Computed values

At the r2SCAN+rVV10 level, the removal of one surface atom as GeH(g) on Ge(110):H with one H per top Ge (in-plane supercell area: 1.36 nm2) (remark: not checked against measurements; an upper bound) shows a removal energy (at the easiest site found, with any ligands taken from the surface) of 5.27 eV.
According to r2SCAN+rVV10, the removal of one surface atom as SiF(g) on adatom–rest-atom Si(111)(2×2) dosed from the pristine state to 2.0 adsorbed HF per nm² (in-plane supercell area: 1.53 nm2) (remark: not checked against measurements; a rebuilt layer, which a real surface needn't reach; an upper bound) has a removal energy (at the easiest site found, with any ligands taken from the surface) of 4.72 eV.